Calculated properties

[r²SCAN] Ti₂Mo₄Si₅ [Ibam]: mean interband ε2 from 800 to 2500 nm = 38
[HSE06] Li(H₂S)(SH) [C2/m]: calculated least direct gap = 5.17 eV, calculated band gap with spin-orbit coupling = 5.11 eV
[r²SCAN] LaNiPd [P-6m2]: volume = 21 Å³ per atom
[r²SCAN] Am2Nb2O7 [Cmc21]: states at the Fermi level = 0.52 per eV per atom
[r2SCAN+U] Bi2CuPdO6 [P21/c]: electrons per atom (filled shells, Pd 4d) = 7.9, band centre from the valence band top (filled shells, Pd 4d) = -3.96 eV, electrons per atom (filled shells, O 2p) = 5.0, band centre from the valence band top (filled shells, O 2p) = -3.23 eV
[r²SCAN] Sr₂Ca₂Mg [I4/mmm]: interband ε2 (3 eV) = 3.9, interband ε2 (5 eV) = 1.9
[r²SCAN] Sr₂CaAu₄Ga₃ [P-4m2]: quadrupole coupling size (Ca) = 2.08 MHz, highest NQR line (Ca) = 0.445 MHz
[r2SCAN+rVV10] C₅H₁₁N₂O₅P [P-1]: electron effective mass = 5.60 electron masses